Relaxed structures from a DFT study of an O vacancy holding one H in amorphous In-La oxide (In:La = 5:1)

They can include metastable forms and reference structures, such as a clean host or a free molecule. Learned potentials proposed many of the starting structures, and made any amorphous part.

A periodic cell (In50La10O90), relaxed in r2SCAN:
150
Lattice="12.7858 0 0 0 12.7858 0 0 0 12.7858" pbc="T T T"
O 1.862 10.92 0.043
La 8.292 7.533 0.071
La 3.905 12.518 0.071
In 0.581 5.778 0.236
O 9.363 11.911 0.319
In 3.942 3.761 0.398
O 1.803 1.036 0.646
O 12.261 4.06 0.556
O 12.273 7.582 0.849
In 7.033 11.07 0.825
O 6.465 0.236 0.867
In 1.192 8.877 0.901
In 0.378 12.226 0.855
O 5.051 10.35 1.219
O 6.093 3.023 1.386
La 4.3 7.748 1.423
O 11.429 1.168 1.485
O 8.22 9.591 1.541
In 6.609 5.067 1.611
O 4.508 5.397 1.637
O 12.404 10.344 1.602
In 10.229 10.418 1.623
O 1.874 6.57 1.661
O 9.711 3.676 1.803
O 6.669 7.194 1.981
La 8.815 1.209 2.223
O 9.526 6.784 2.188
O 3.341 2.936 2.311
In 11.703 3.137 2.396
O 3.957 0.096 2.507
O 2.43 9.374 2.513
In 2.145 1.259 2.866
In 11.491 7.367 2.901
In 5.17 1.89 2.961
O 0.744 12.449 2.95
In 4.14 10.741 3.081
O 9.905 12.004 3.121
La 2.032 4.822 3.199
In 8.242 8.365 3.188
In 9.533 5.054 3.335
O 10.325 9.13 3.342
O 11.872 5.159 3.355
O 0.604 2.6 3.505
O 7.417 4.787 3.512
In 0.663 10.389 3.542
In 11.635 0.32 3.681
O 7.086 1.42 3.793
O 4.721 8.676 3.904
O 10.336 2.031 3.971
O 0.347 8.309 4.163
O 7.78 10.302 4.29
O 3.05 6.4 4.468
O 5.125 3.161 4.705
In 2.657 8.429 4.655
La 5.448 6.204 4.751
O 2.396 10.587 4.777
O 11.894 11.052 4.761
O 5.142 11.385 4.779
O 7.531 7.519 4.869
In 9.747 10.664 4.923
O 2.692 1.281 4.969
In 7.225 3.344 5
O 10.636 6.831 5.022
O 9.626 4.43 5.362
In 6.154 9.479 5.359
O 1.163 4.492 5.46
In 11.804 5.006 5.627
O 12.197 0.871 5.675
In 0.915 2.37 5.8
La 7.043 12.659 5.778
In 11.925 8.271 5.917
In 3.409 12.148 5.852
In 8.758 6.322 6.046
In 10.158 1.955 6.116
O 9.493 12.482 6.169
O 6.986 5.088 6.254
O 7.987 2.161 6.444
In 4.118 2.597 6.491
O 4.1 4.946 6.621
O 5.675 7.794 6.602
O 10.218 9.345 6.556
In 12.477 11.795 6.569
In 2.192 5.865 6.737
O 2.586 8.03 6.747
O 11.822 3.203 6.829
O 4.845 0.548 6.853
O 12.696 6.528 6.883
O 6.961 10.542 7.005
O 1.655 12.157 7.127
O 0.031 9.646 7.304
O 2.254 2.418 7.467
O 3.897 10.546 7.484
In 5.789 5.14 7.929
O 8.647 7.157 7.882
In 1.943 9.999 7.938
In 4.357 8.331 8.056
O 5.455 3.048 8.203
In 7.676 8.941 8.178
O 7.346 0.216 8.292
O 9.744 1.803 8.337
O 11.374 11.761 8.272
In 9.33 12.39 8.38
In 7.601 2.397 8.59
In 10.985 9.537 8.552
In 1.975 0.744 8.698
O 1.774 5.615 8.804
La 5.373 11.855 8.848
In 11.394 2.825 9.037
O 10.955 4.85 9.041
In 12.568 6.172 9.002
O 5.876 9.366 9.149
O 9.039 10.24 9.148
O 4.932 6.51 9.233
O 7.567 4.641 9.299
O 11.032 7.593 9.416
O 2.747 8.653 9.462
O 0.207 1.469 9.6
In 9.299 6.107 9.61
O 1.505 11.366 9.692
O 3.695 0.758 9.808
In 4.705 2.551 10.146
In 12.293 11.983 10.133
O 6.675 1.866 10.432
O 10.003 12.49 10.431
O 7.765 7.347 10.528
O 11.652 9.991 10.57
La 2.944 6.337 10.662
In 6.393 5.738 10.867
In 2.512 10.036 11.038
O 0.368 6.653 11.095
O 4.46 10.865 11.102
O 11.018 2.773 11.228
O 4.713 4.46 11.157
In 5.727 9.146 11.15
In 9.415 10.624 11.246
In 11.479 7.92 11.522
O 10.101 6.081 11.709
O 7.381 10.199 11.742
O 12.309 0.148 11.934
La 0.599 2.445 11.967
In 10.315 0.874 12.128
O 5.382 7.354 12.073
O 4.461 1.94 12.228
O 2.106 4.379 12.226
O 2.624 8.275 12.278
In 6.713 1.961 12.465
In 9.826 4.132 12.499
O 10.084 9.082 12.546
O 7.633 5.048 12.561
O 8.775 2.148 12.716

A periodic cell (HIn50La10O89, charge +1), relaxed in r2SCAN:
150
Lattice="12.7858 0 0 0 12.7858 0 0 0 12.7858" pbc="T T T"
O 8.818 2.195 0.009
La 8.29 7.507 0.146
In 0.48 5.781 0.243
In 3.884 3.634 0.343
O 9.319 11.932 0.341
O 1.781 1.061 0.636
O 12.08 4.112 0.553
O 12.217 7.619 0.84
In 7.032 11.115 0.827
In 1.167 8.858 0.887
In 0.389 12.223 0.869
O 6.535 0.331 1.047
O 5.053 10.395 1.141
O 6.071 3.029 1.257
O 4.389 5.375 1.353
La 4.23 7.702 1.446
O 11.386 1.276 1.509
In 6.452 5.061 1.543
O 1.821 6.626 1.579
O 8.177 9.611 1.588
In 10.221 10.419 1.626
O 12.406 10.361 1.619
O 9.632 3.796 1.963
O 9.554 6.799 2.134
O 6.579 7.146 2.113
La 8.876 1.268 2.271
O 3.843 0.004 2.355
O 3.525 2.861 2.388
In 5.302 1.537 2.544
In 11.643 3.274 2.504
O 2.449 9.382 2.466
In 2.16 1.301 2.856
In 11.501 7.314 2.929
In 4.128 10.753 3.009
O 0.762 12.473 2.958
La 2.113 4.879 3.118
O 9.899 12.002 3.152
O 12.201 5.254 3.315
In 8.264 8.415 3.261
In 9.114 5.228 3.408
O 10.358 9.129 3.35
O 0.608 2.623 3.501
O 7.059 4.623 3.491
In 0.689 10.401 3.546
In 11.661 0.339 3.7
O 6.964 1.496 3.806
O 3.404 6.529 3.93
O 10.372 2.025 4.003
O 4.788 8.853 3.97
O 0.445 8.327 4.187
O 7.808 10.074 4.506
O 8.012 6.896 4.571
In 2.69 8.389 4.582
O 5.173 11.635 4.634
O 2.45 10.587 4.75
La 5.638 6.448 4.751
O 11.933 11.079 4.778
O 2.741 1.336 4.975
In 9.797 10.662 4.954
H 5.175 2.93 5.103
In 7.026 3.32 5.067
O 10.805 6.815 5.072
O 9.716 4.416 5.298
O 1.338 4.538 5.422
In 11.964 5.057 5.531
In 5.939 9.817 5.474
O 12.233 0.901 5.706
La 7.102 0.01 5.837
In 0.948 2.408 5.777
In 3.422 12.199 5.79
In 12.038 8.271 5.953
In 10.204 2.104 6.11
In 8.963 6.181 6.239
O 9.496 12.474 6.166
O 7.024 5.079 6.29
O 8.023 2.234 6.443
O 4.149 4.893 6.534
In 4.095 2.545 6.593
O 2.85 7.802 6.613
O 6.046 7.996 6.597
O 10.286 9.322 6.571
In 12.526 11.821 6.585
O 11.914 3.298 6.791
O 4.833 0.515 6.919
In 2.239 5.756 6.893
O 0.043 6.526 6.937
O 6.93 10.753 7.071
O 1.728 12.161 7.125
O 0.126 9.659 7.306
O 4.011 10.44 7.308
O 2.23 2.424 7.507
In 5.801 5.078 7.935
O 8.679 7.172 7.947
In 2.042 10.051 7.902
In 4.462 8.273 8.007
In 7.695 8.992 8.024
O 5.47 3.011 8.228
O 7.396 0.298 8.314
O 9.807 1.841 8.288
O 11.412 11.755 8.281
In 9.371 12.41 8.359
In 7.669 2.435 8.627
In 11.015 9.541 8.562
In 1.974 0.735 8.732
La 5.443 11.831 8.849
O 1.771 5.505 8.913
O 10.928 4.868 9.021
In 12.568 6.165 9.035
In 11.428 2.856 9.054
O 5.931 9.34 9.117
O 9.045 10.249 9.101
O 4.926 6.48 9.178
O 7.575 4.63 9.318
O 11.044 7.604 9.436
O 2.767 8.624 9.351
O 0.205 1.457 9.629
In 9.3 6.133 9.689
O 1.523 11.365 9.674
O 3.706 0.708 9.826
In 4.722 2.495 10.154
In 12.305 11.983 10.157
O 6.71 1.839 10.435
O 9.994 12.505 10.426
O 7.741 7.339 10.614
O 11.659 9.999 10.582
La 2.949 6.309 10.723
In 6.375 5.722 10.892
In 2.484 9.952 10.976
O 4.429 10.784 11.014
O 4.686 4.409 11.113
O 0.359 6.664 11.106
In 5.788 9.113 11.125
O 10.974 2.777 11.212
In 9.371 10.645 11.219
In 11.461 7.959 11.537
O 10.101 6.102 11.744
O 7.315 10.374 11.686
O 12.268 0.127 11.971
La 0.495 2.451 12.021
In 10.291 0.88 12.136
O 5.344 7.344 12.059
O 4.483 1.836 12.221
O 2.592 8.262 12.242
O 2.017 4.313 12.295
In 6.782 1.96 12.436
O 10.02 9.117 12.53
In 9.87 4.17 12.607
O 7.62 5.071 12.586
La 3.787 12.423 12.692
O 1.817 10.905 12.753

A periodic cell (HIn50La10O89, charge +1), relaxed in HSE06:
150
Lattice="12.7858 0 0 0 12.7858 0 0 0 12.7858" pbc="T T T"
O 8.819 2.174 0.032
In 0.489 5.762 0.226
La 8.287 7.489 0.15
In 3.862 3.611 0.322
O 9.345 11.903 0.339
O 1.796 1.038 0.631
O 12.08 4.115 0.561
In 7.045 11.099 0.831
In 0.444 12.178 0.847
O 12.223 7.596 0.851
In 1.177 8.808 0.916
O 6.558 0.314 1.045
O 5.065 10.425 1.17
O 6.068 3.014 1.256
O 4.378 5.36 1.288
La 4.236 7.673 1.435
O 11.361 1.319 1.512
In 6.422 5.049 1.535
O 1.813 6.585 1.573
O 8.194 9.607 1.593
O 12.438 10.341 1.611
In 10.244 10.413 1.619
O 9.629 3.812 1.962
O 6.569 7.133 2.062
O 9.548 6.811 2.155
La 8.897 1.274 2.289
O 3.866 0.015 2.37
O 3.517 2.862 2.377
In 11.633 3.293 2.511
O 2.467 9.347 2.469
In 5.317 1.544 2.553
In 2.168 1.297 2.854
In 11.497 7.303 2.938
O 0.761 12.471 2.928
In 4.135 10.751 3.027
La 2.118 4.877 3.124
O 9.944 12.009 3.144
O 12.194 5.256 3.33
In 8.31 8.43 3.261
O 10.389 9.138 3.336
In 9.069 5.235 3.387
O 0.606 2.615 3.483
O 7.023 4.636 3.492
In 0.699 10.404 3.546
In 11.687 0.362 3.682
O 6.974 1.509 3.812
O 3.437 6.535 3.865
O 10.378 2.028 4.014
O 4.806 8.858 3.978
O 0.469 8.345 4.206
O 7.859 10.085 4.504
O 7.977 6.932 4.556
In 2.709 8.382 4.567
O 2.479 10.604 4.708
O 5.18 11.626 4.653
La 5.627 6.473 4.767
O 11.963 11.098 4.781
In 9.831 10.691 4.949
O 2.722 1.318 4.969
H 5.195 2.901 5.115
In 7.038 3.345 5.079
O 10.814 6.841 5.079
O 9.661 4.47 5.266
O 1.321 4.546 5.411
In 5.994 9.822 5.438
In 11.938 5.068 5.529
O 12.239 0.897 5.699
In 0.933 2.418 5.752
In 3.409 12.193 5.798
La 7.088 0.034 5.858
In 12.069 8.274 5.964
In 10.208 2.061 6.117
In 8.936 6.22 6.212
O 9.487 12.491 6.181
O 6.995 5.108 6.29
O 8.03 2.251 6.447
O 4.131 4.848 6.534
In 4.091 2.541 6.597
O 2.911 7.725 6.56
O 6.045 8.035 6.594
O 10.342 9.359 6.555
In 12.519 11.828 6.595
O 11.875 3.303 6.749
O 4.825 0.514 6.903
In 2.235 5.729 6.894
O 0.03 6.519 6.941
O 6.91 10.765 7.063
O 1.71 12.187 7.159
O 0.142 9.666 7.328
O 3.952 10.459 7.347
O 2.212 2.435 7.471
In 5.777 5.067 7.934
O 8.698 7.207 7.927
In 4.436 8.292 7.983
In 7.668 9.003 8.025
In 2.009 10.121 7.996
O 5.474 3.005 8.227
O 7.384 0.301 8.324
O 9.801 1.839 8.301
O 11.411 11.769 8.291
In 9.359 12.41 8.378
In 7.662 2.438 8.625
In 11.002 9.537 8.557
In 1.952 0.792 8.735
La 5.408 11.828 8.82
O 1.762 5.528 8.906
In 12.559 6.163 9.034
In 11.399 2.852 9.09
O 10.937 4.86 9.055
O 4.905 6.487 9.145
O 5.913 9.347 9.107
O 9.037 10.248 9.091
O 7.564 4.646 9.305
O 11.043 7.599 9.44
O 2.768 8.643 9.359
O 0.204 1.494 9.656
In 9.287 6.139 9.676
O 1.511 11.367 9.739
O 3.71 0.737 9.767
In 4.743 2.492 10.157
In 12.288 11.966 10.173
O 9.986 12.491 10.442
O 6.733 1.892 10.452
O 7.733 7.322 10.617
O 11.621 9.994 10.571
La 2.954 6.31 10.699
In 6.367 5.718 10.892
In 2.523 9.943 11.011
O 4.451 10.792 11.028
O 4.673 4.41 11.083
O 0.341 6.652 11.108
In 5.807 9.111 11.105
O 10.96 2.754 11.238
In 9.383 10.621 11.219
In 11.448 7.93 11.54
O 10.076 6.078 11.742
O 7.338 10.331 11.71
O 12.263 0.098 11.993
O 5.314 7.359 12.021
La 0.466 2.429 12.063
In 10.288 0.857 12.158
O 4.495 1.825 12.211
O 2.569 8.239 12.245
O 2 4.274 12.276
In 6.792 1.943 12.45
O 10.024 9.091 12.528
In 9.872 4.153 12.612
O 7.593 5.077 12.59
La 3.818 12.413 12.731
O 1.879 10.891 12.777

A periodic cell (In50La10O90), relaxed in HSE06:
150
Lattice="12.7858 0 0 0 12.7858 0 0 0 12.7858" pbc="T T T"
La 8.264 7.5 0.118
O 1.882 10.902 0.058
La 3.921 12.489 0.084
In 0.531 5.748 0.228
In 3.87 3.691 0.318
O 9.38 11.872 0.309
O 12.184 4.062 0.541
O 1.802 1.025 0.632
O 6.446 0.177 0.802
In 7.011 11.025 0.818
In 0.406 12.204 0.842
O 12.264 7.574 0.889
In 1.181 8.854 0.915
O 5.031 10.363 1.234
O 6.152 2.951 1.416
O 4.489 5.334 1.414
O 11.432 1.202 1.494
La 4.261 7.669 1.474
In 6.552 5.015 1.608
O 1.859 6.489 1.601
O 8.209 9.584 1.572
O 12.417 10.342 1.607
In 10.233 10.411 1.621
O 9.689 3.678 1.826
O 6.609 7.151 2.021
La 8.843 1.226 2.247
O 9.507 6.804 2.226
O 3.365 2.917 2.285
In 11.693 3.164 2.414
O 3.955 0.104 2.492
O 2.434 9.331 2.511
In 2.146 1.265 2.846
In 11.476 7.365 2.939
O 0.75 12.449 2.932
In 5.194 1.852 2.953
In 4.144 10.756 3.088
O 9.939 12.005 3.123
La 2.158 4.829 3.168
In 8.258 8.396 3.225
In 9.471 5.066 3.33
O 10.343 9.147 3.339
O 11.818 5.164 3.359
O 0.618 2.622 3.488
O 7.361 4.777 3.516
In 0.68 10.39 3.545
In 11.659 0.328 3.671
O 7.119 1.417 3.799
O 10.357 2.028 3.983
O 3.35 6.521 3.993
O 4.78 8.804 3.96
O 0.386 8.316 4.19
O 7.82 10.286 4.355
In 2.693 8.4 4.612
O 5.123 3.054 4.722
O 2.433 10.59 4.741
La 5.559 6.351 4.796
O 11.936 11.072 4.777
O 5.15 11.507 4.756
O 7.647 7.46 4.866
In 9.788 10.686 4.928
O 2.651 1.263 4.954
In 7.188 3.37 5.019
O 10.71 6.865 5.07
O 9.627 4.482 5.345
O 1.214 4.57 5.411
In 6.116 9.651 5.383
In 11.827 5.041 5.596
O 12.21 0.879 5.673
In 0.905 2.409 5.737
In 3.383 12.165 5.838
La 7.051 12.748 5.809
In 12.006 8.272 5.96
In 10.178 1.962 6.114
In 8.816 6.317 6.1
O 9.49 12.494 6.186
O 6.993 5.105 6.29
O 8.01 2.21 6.445
In 4.113 2.581 6.489
O 10.302 9.376 6.546
O 4.096 4.967 6.574
O 2.712 7.83 6.637
In 12.478 11.813 6.588
O 5.841 7.959 6.659
O 11.833 3.241 6.781
O 4.806 0.538 6.875
In 2.172 5.768 6.872
O 12.711 6.509 6.943
O 6.921 10.663 7.04
O 1.65 12.196 7.176
O 0.082 9.652 7.344
O 2.231 2.482 7.407
O 3.866 10.511 7.441
In 5.763 5.116 7.935
O 8.669 7.205 7.905
In 4.342 8.316 8.022
In 1.937 10.1 8.037
In 7.607 8.957 8.098
O 5.449 3.04 8.182
O 7.342 0.262 8.314
O 9.761 1.809 8.321
O 11.377 11.764 8.286
In 9.316 12.388 8.386
In 7.618 2.421 8.594
In 10.953 9.523 8.555
In 1.955 0.851 8.679
La 5.359 11.841 8.811
O 1.723 5.561 8.891
In 11.379 2.837 9.049
In 12.526 6.16 9.045
O 10.92 4.845 9.069
O 5.851 9.373 9.138
O 9.003 10.226 9.116
O 4.882 6.504 9.189
O 7.541 4.654 9.299
O 11.011 7.589 9.445
O 2.74 8.661 9.436
O 0.213 1.529 9.615
In 9.259 6.121 9.636
O 3.689 0.782 9.739
O 1.491 11.348 9.765
In 4.732 2.531 10.13
In 12.278 11.941 10.151
O 6.71 1.944 10.448
O 9.971 12.462 10.431
O 7.722 7.301 10.589
O 11.589 9.98 10.569
La 2.941 6.334 10.691
In 6.359 5.71 10.898
O 4.667 4.442 11.089
O 0.326 6.656 11.119
In 5.74 9.108 11.126
In 2.54 10.007 11.07
O 4.471 10.847 11.098
O 10.979 2.74 11.227
In 9.395 10.587 11.233
In 11.439 7.897 11.549
O 10.065 6.056 11.731
O 7.384 10.132 11.764
O 12.282 0.113 11.941
La 0.529 2.42 11.993
In 10.289 0.837 12.125
O 5.31 7.348 12.052
O 4.487 1.909 12.203
O 2.038 4.316 12.187
O 2.58 8.254 12.279
In 6.727 1.928 12.477
In 9.834 4.105 12.521
O 7.599 5.04 12.585
O 10.05 9.051 12.552
O 8.784 2.117 12.747

A periodic cell (HIn50La10O89, net moment 1 μB), relaxed in r2SCAN:
150
Lattice="12.7858 0 0 0 12.7858 0 0 0 12.7858" pbc="T T T"
O 8.772 2.174 0.017
In 0.606 5.781 0.239
La 8.266 7.489 0.216
In 3.928 3.668 0.322
O 9.28 11.856 0.293
O 12.246 4.085 0.503
O 1.729 1.064 0.603
In 1.121 9.014 0.788
In 6.966 11.03 0.807
O 6.368 0.224 0.928
O 12.327 7.608 0.87
In 0.312 12.279 0.871
O 4.985 10.324 1.13
O 6.177 2.916 1.295
La 4.214 7.64 1.44
O 11.385 1.218 1.543
O 4.52 5.274 1.502
O 1.961 6.398 1.633
O 12.327 10.409 1.599
In 6.596 4.938 1.744
O 8.109 9.564 1.654
In 10.112 10.462 1.673
O 9.837 3.82 1.817
O 9.599 6.808 2.141
O 6.567 7.044 2.238
O 3.508 2.762 2.291
O 3.71 12.712 2.267
La 8.659 1.745 2.4
In 11.78 3.23 2.413
O 2.363 9.34 2.421
In 5.2 1.418 2.451
In 2.099 1.259 2.834
In 11.52 7.383 2.917
In 4.052 10.73 2.963
O 0.641 12.506 2.971
La 2.359 4.761 3.191
O 9.716 12.054 3.192
O 7.702 4.059 3.328
In 8.289 8.303 3.313
O 11.885 5.206 3.391
O 10.326 9.163 3.372
O 0.708 2.725 3.507
In 9.487 5.163 3.466
In 0.575 10.437 3.528
In 11.48 0.338 3.684
O 6.674 1.491 3.877
O 10.344 2.143 3.998
O 4.703 8.887 3.968
O 3.357 6.558 4.061
O 0.34 8.36 4.168
H 5.108 4.171 4.296
O 8.045 6.646 4.481
In 2.584 8.427 4.506
O 7.76 9.903 4.571
O 2.376 10.625 4.645
O 5.121 11.683 4.559
La 5.619 6.6 4.789
O 11.828 11.059 4.804
O 2.729 1.286 4.944
In 6.66 3.42 5.025
In 9.675 10.701 4.969
O 10.746 6.861 5.094
O 9.868 4.424 5.512
O 1.37 4.592 5.485
In 5.838 9.917 5.473
O 12.205 0.929 5.628
In 11.974 5.088 5.61
La 7.07 0.102 5.839
In 0.944 2.415 5.801
In 3.375 12.134 5.764
In 11.909 8.343 5.948
In 10.126 2.273 6.103
O 9.442 12.518 6.178
O 6.953 5.113 6.313
In 8.9 6.139 6.266
O 7.867 2.364 6.366
O 6.13 8.117 6.544
In 4.104 2.342 6.57
O 2.551 8.113 6.588
O 10.103 9.348 6.622
In 12.453 11.877 6.575
O 4.246 5.981 6.834
O 11.985 3.276 6.871
In 2.145 5.988 6.871
O 4.788 0.394 6.97
O 12.756 6.598 6.962
O 6.924 10.849 7.029
O 1.682 12.084 7.087
O 4.021 10.421 7.215
O 0.002 9.687 7.314
O 2.244 2.318 7.508
In 2.016 9.93 7.78
In 4.467 8.115 7.907
In 7.755 9.066 7.852
In 5.816 5.177 8.024
O 8.595 7.159 7.959
O 9.742 1.916 8.235
O 5.334 3.125 8.231
O 7.351 0.362 8.306
O 11.363 11.802 8.286
In 9.326 12.467 8.38
In 7.605 2.496 8.573
In 10.963 9.576 8.584
In 1.965 0.622 8.725
La 5.451 11.736 8.834
O 1.737 5.547 8.879
In 11.41 2.843 9.04
O 10.897 4.868 9.047
O 5.945 9.296 8.994
In 12.523 6.171 9.061
O 8.993 10.292 9.105
O 7.572 4.637 9.347
O 2.804 8.567 9.288
O 5.048 6.55 9.403
O 11.003 7.626 9.451
O 0.194 1.416 9.591
O 1.492 11.295 9.631
In 9.268 6.167 9.693
O 3.67 0.659 9.876
In 4.661 2.481 10.147
In 12.279 11.984 10.157
O 6.664 1.894 10.393
O 9.946 12.539 10.444
O 11.585 10.022 10.61
La 2.963 6.297 10.677
O 7.714 7.328 10.691
In 2.523 9.903 10.904
In 6.396 5.664 11.014
In 5.892 8.937 10.979
O 4.466 10.69 10.985
O 4.703 4.386 11.143
O 0.326 6.662 11.109
O 10.975 2.759 11.213
In 9.364 10.625 11.232
In 11.429 7.929 11.574
O 10.088 6.108 11.735
O 7.316 10.253 11.694
O 12.237 0.161 11.948
La 0.556 2.454 11.92
In 10.254 0.844 12.225
O 4.463 1.832 12.226
O 2.1 4.328 12.169
O 5.369 7.33 12.161
O 2.535 8.227 12.226
In 6.752 1.874 12.393
In 9.91 4.162 12.527
O 10.007 9.077 12.578
La 3.77 12.383 12.61
O 7.642 5.05 12.682
O 1.745 10.92 12.665

A periodic cell (HIn50La10O89, net moment 1 μB), relaxed in HSE06:
150
Lattice="12.7858 0 0 0 12.7858 0 0 0 12.7858" pbc="T T T"
O 8.809 2.136 0.033
In 3.815 3.692 0.246
In 0.617 5.768 0.236
La 8.287 7.462 0.22
O 9.33 11.817 0.271
O 12.226 4.097 0.472
O 1.754 1.074 0.584
O 6.285 0.141 0.838
In 1.103 9.077 0.83
In 6.941 10.975 0.836
O 12.389 7.594 0.932
In 0.315 12.318 0.89
O 4.986 10.263 1.169
O 6.403 2.802 1.404
O 4.586 5.206 1.366
La 4.166 7.543 1.444
O 11.449 1.23 1.564
O 2.026 6.134 1.623
O 12.348 10.441 1.625
O 8.141 9.557 1.667
In 10.136 10.477 1.687
O 9.853 3.838 1.797
In 6.609 4.877 1.76
O 3.565 2.734 2.236
O 9.601 6.83 2.155
O 6.529 6.995 2.222
O 3.74 12.699 2.292
La 8.674 1.816 2.432
In 11.803 3.263 2.397
In 5.242 1.397 2.452
O 2.367 9.316 2.461
In 2.126 1.266 2.817
In 11.534 7.389 2.945
In 4.058 10.707 2.988
O 0.684 12.509 2.978
O 9.776 12.051 3.196
La 2.529 4.678 3.284
In 8.359 8.316 3.314
O 0.751 2.757 3.432
O 7.763 4.061 3.366
O 11.788 5.209 3.406
O 10.372 9.175 3.36
In 9.512 5.177 3.468
In 0.616 10.447 3.568
In 11.507 0.369 3.67
O 3.482 6.627 3.842
O 6.713 1.436 3.878
O 10.372 2.178 4.02
H 5.223 4.268 4.029
O 4.737 8.908 4.007
O 0.398 8.367 4.217
O 8.031 6.689 4.477
In 2.634 8.398 4.559
O 7.829 9.888 4.59
O 5.108 11.67 4.607
O 2.405 10.608 4.704
La 5.641 6.617 4.758
O 11.868 11.086 4.812
O 2.726 1.346 4.92
In 6.633 3.422 5.009
In 9.722 10.723 4.981
O 10.758 6.904 5.101
O 1.271 4.584 5.428
In 5.919 9.907 5.43
O 12.237 0.936 5.596
O 9.848 4.492 5.551
In 11.947 5.118 5.621
In 0.923 2.43 5.76
In 3.357 12.21 5.767
La 7.025 0.142 5.881
In 11.971 8.335 5.977
In 10.082 2.361 6.104
O 9.38 12.48 6.2
O 6.918 5.16 6.287
In 8.867 6.194 6.262
O 7.878 2.393 6.362
O 4.067 4.864 6.521
In 4.102 2.545 6.57
O 2.856 7.755 6.55
O 6.038 8.115 6.584
O 10.226 9.384 6.604
In 12.45 11.913 6.575
O 11.946 3.276 6.866
In 2.198 5.763 6.917
O 4.726 0.47 6.982
O 12.776 6.588 6.972
O 6.842 10.839 7.053
O 1.661 12.192 7.129
O 0.065 9.698 7.334
O 3.902 10.451 7.342
O 2.224 2.404 7.459
In 5.714 5.108 7.941
O 8.621 7.236 7.947
In 7.665 9.077 7.939
In 4.403 8.337 7.955
In 1.946 10.129 7.971
O 9.72 1.925 8.237
O 7.332 0.36 8.33
O 5.418 3.047 8.262
O 11.366 11.815 8.279
In 9.313 12.47 8.378
In 7.597 2.5 8.579
In 10.953 9.579 8.577
In 1.96 0.77 8.719
La 5.39 11.813 8.829
O 1.685 5.517 8.902
In 11.38 2.867 9.03
O 10.87 4.886 9.06
In 12.497 6.181 9.051
O 4.797 6.542 9.077
O 5.912 9.361 9.082
O 8.983 10.284 9.103
O 7.517 4.688 9.318
O 2.708 8.657 9.346
O 10.993 7.634 9.459
O 0.181 1.475 9.596
In 9.229 6.183 9.68
O 1.485 11.374 9.719
O 3.645 0.735 9.889
In 4.716 2.498 10.166
In 12.254 12 10.156
O 6.714 1.933 10.435
O 9.938 12.518 10.435
La 2.942 6.339 10.638
O 11.57 10.033 10.588
O 7.648 7.298 10.693
O 4.662 4.436 11.043
In 6.381 5.638 11.01
In 2.516 9.942 10.997
O 4.45 10.746 11.03
O 0.297 6.657 11.12
In 5.831 8.988 11.059
O 10.956 2.753 11.198
In 9.379 10.596 11.235
In 11.431 7.903 11.571
O 10.052 6.1 11.727
O 7.35 10.156 11.763
La 0.509 2.451 11.914
O 12.229 0.157 11.954
O 5.188 7.286 11.999
O 2.052 4.297 12.054
In 10.247 0.816 12.212
O 4.525 1.902 12.25
O 2.47 8.235 12.278
In 6.791 1.84 12.423
In 9.937 4.149 12.517
O 10.028 9.035 12.567
O 7.61 5.054 12.681
O 1.765 10.958 12.723
La 3.782 12.444 12.651
